Computed values

r2SCAN meta-GGA predicts that heavily lead-doped 4H-SiC (P6_3mc) with 1.56% silicon-site substitution (7.6×10²⁰ cm⁻³) (periodic array of neutral dopants, site beside 4 C (hexagonal), at the undoped r2SCAN lattice, site symmetry 3m, no spin-orbit coupling) (remark: the same calculation in HSE06 missed its lab check; another form is close in energy, and other methods may prefer it) has a calculated dopant-induced band-gap change ΔEg between host-derived band edges of -0.013 eV.
r²SCAN on HSE06 geometries predicts that a nearest-neighbor F_O–F_O pair in rutile (TiO2) (charge 0, spin 1, about C2 symmetry, nucleus: F with 3 Ti at 2.12 to 2.14 Å, part of the defect, 4.06 Å from the atom with the most spin, mean of 2 alike) (remark: in a test radical the isotropic part was over 25% off the all-electron value) has a Fermi contact hyperfine constant for ¹⁹F of -0.01 MHz and an anisotropic hf coupling A_aniso of ¹⁹F (A∥ = A_iso + 2A_aniso) of 0.34 MHz.